At the r2SCANh level, monoclinic Fr₂Na₃LiP₂ (Pm, No. 6) (remark: doubtful: it includes the strain energy of another functional's geometry) shows a mixing energy relative to FrNa₂P and FrLi₂P in the Pmmn structure of 26.26 meV atom⁻¹.

According to HSE06, orthorhombic FrNaLiP (Pmn2₁, No. 31) has a mixing energy relative to FrNa₂P and FrLi₂P in the Pmmn structure of 52.06 meV atom⁻¹.